Computed values

KC in I41/acd | B3LYP | calculated smallest direct gap: 4.973 eV
NbO6Sr2Ti in P4/mmm, #123 | optB88-vdW | density of states within about 0.2 eV of the Fermi level: 0.207 states/eV per atom